First-principles data

Compound, Space group, Method, E_form [eV/atom]
Mg2P2Zn, P3m1, DFT-r2SCAN, -0.6
Ba8BeO24Zn15, Fmm2, r2SCANh, -2.1
Hf4N6U, Cmcm, DFT-r2SCAN, -1.9
scheelite GdO4V, -, r2SCAN+U, -3.2